DFT results

With HSE06, we obtain for SiGe(001) surface (space group Fmmm) (H-passivated thin film, t = 14.6 Å) a calculated direct band gap of 1.154 eV.

Calculations on a (001)-oriented surface of GaAlCl₄ (gallium(I) tetrachloroaluminate) (space group P2₁/c) (9.4 Å thin film) with HSE12 yield a calculated direct band gap of 5.680 eV.

With HSE06, we obtain for the (001) surface of In2HfCl2Br4 (space group C2/m) (11.9 Å film) a calculated direct band gap of 3.918 eV.

Calculations on GeSi₅ (space group P2₁/m) with HISS yield a calculated direct band gap of 1.529 eV.

Calculations on Ba2Se3 (space group P-1) with HSE06 yield a calculated direct band gap of 2.237 eV.

With PBEsol, we obtain for a (100)-oriented surface of KLiZnTe₂ (potassium lithium zinc telluride) (space group C2/m) (12.0 Å thin film) a calculated direct band gap of 1.507 eV.

With HSE06, we obtain for a (110)-oriented surface of Fr₂ScInCl₆ (francium scandium indium chloride) (space group Fm3̄m) (15.4 Å thin film) a calculated direct band gap of 4.092 eV.

Calculations on a (111)-oriented surface of Ba₂OsH₆ (barium osmium hydride) (space group Fm3̄m) (18.4 Å thin film) with HSE06 yield a calculated direct band gap of 2.465 eV.

Calculations on a two-dimensional structure of Ga₂SeS (space group R3m) (4-layer-thick film) with r2SCAN+D3(BJ) yield a calculated direct band gap of 1.777 eV.

With PBEsol+D3(BJ), we obtain for CuAlSTe(010) surface (space group Cc) (15.9 Å thin film) a calculated direct band gap of 1.504 eV.

Calculations on a two-dimensional structure of W₂Mo₃S₂Se₈ (space group Cm) (1 monolayer) with HSE12s yield a calculated direct band gap of 1.852 eV and an orientationally averaged effective hole mass (harmonic average) of 0.451 m_e.

With LDA, we obtain for a sheet of Re2SSeTe2 (space group P-1) (3 layers) a calculated direct band gap of 1.006 eV.

Calculations on HfTi₂GeO₈(010) surface (space group Immm) (9.7 Å thin film) with r2SCAN yield a calculated direct band gap of 1.868 eV.

With HSE06, we obtain for the (110) surface of Al2CO (space group I-42d) (4.7 Å film) a calculated direct band gap of 1.707 eV.

With HSE06, we obtain for a (010)-oriented surface of SrSiO₃ (strontium metasilicate) (space group Pna2₁) (5.6 Å thin film) a calculated direct band gap of 5.003 eV.

With mBEEF, we obtain for Ba2AuP (space group R-3m) a calculated direct band gap of 1.114 eV.

Calculations on PbCd₂Se₃ (lead cadmium selenide) (space group C2/c) with HSE12 yield a calculated direct band gap of 1.576 eV.

With r2SCAN, we obtain for Hg₂Zn₃SeTe₄ (space group R3m) (remark: doubtful: the gap is so narrow that the bands may be crossed or inverted) a calculated direct band gap of 0.109 eV.

With SOGGA, we obtain for a (100)-oriented surface of InAlSb₂ (indium aluminum antimonide) (space group P4̄m2) (20.2 Å thin film) a calculated direct band gap of 0.715 eV.

With PBEsol, we obtain for a (010)-oriented surface of MgCdS₂ (magnesium cadmium sulfide) (space group Pmmn) (7.9 Å thin film) a calculated direct band gap of 1.121 eV.

Calculations on a two-dimensional structure of Y₂OBr₂ (space group C2/m) (1 monolayer) with HISS+SOC yield a calculated direct band gap of 0.671 eV.

Calculations on Ga₆P₅Sb(010) surface (space group Cm) (11.7 Å thin film) with HSE06 yield a calculated direct band gap of 1.388 eV.

Calculations on a (112̄0)-oriented surface of KCdBiCl₆ (potassium cadmium bismuth chloride) (space group P312) (13.8 Å thin film) with HSE12s yield a calculated direct band gap of 4.615 eV.

With HSE06, we obtain for a (010)-oriented surface of Sc₂InAl₂N₅ (scandium indium aluminum nitride) (space group Imm2) (4.4 Å thin film) a calculated direct band gap of 2.686 eV.